At the HSE06 level, the Va_Ga–Hᵢ pair in wurtzite gallium nitride (charge +1, spin 3/2, about Cs symmetry, nucleus: Ga with 4 N at 1.93 to 1.94 Å, 1.94 Å from the atom with the most spin, mean of 2 alike, the lower in isotropic coupling's size of 2 such) (remark: a state with opposed spins is lower; the ground state is unsure) shows a ⁶⁹Ga nuclear quadrupole coupling eQV_zz/h of 11.4 MHz, a η_EFG of 0.36, a spin-up minus spin-down electron count in the atom's Voronoi cell of -0.005 electrons, a N_s↑ − N_s↓ in the atom's PAW sphere of -0.006 electrons, a N_p↑ − N_p↓ in the atom's PAW sphere of -0.011 electrons and a d contribution to the site's PAW-sphere spin magnetisation of 0.010 electrons.